Computed values

Lu2Tl2SSe3 (space group #156) / PET-OMAD-S (machine-learned potential) / bulk modulus: 44 GPa
Sn3SbO4F3 (space group #146) / DFT (PBEsol) / bulk modulus: 17 GPa